| Compound | Space group | Method | Highest phonon frequency [cm-1] | Highest longitudinal phonon frequency at gamma [cm-1] |
|---|---|---|---|---|
| CaCr2F12 | P-1 | r²SCAN+U+rVV10 | 793 | 793 |